Simulation summary

Ba2HfS2Se2 in No. 139 | r2SCAN | average volume per atom: 28.9 Å³/atom
Ba2SrRe2O8 in R-3m | r2SCAN (remark: not the ground state) | average volume per atom: 16.7 Å³/atom
Ni2Ta4S7O5 in No. 38 | MACE-MPA-0 (machine-learned potential) | average volume per atom: 20.1 Å³/atom
magnesium mercury sulfide Mg3HgS4 in No. 215, +2% biaxial strain parallel to (110) | PBEsol+D4 | average volume per atom: 23.3 Å³/atom